{"formula": "Pb3Si5", "sg": "P3m1", "case": "+3% shear strain between [11-20] and [1-100]", "xc": "LDA", "calculated bandgap [eV]": 0.00}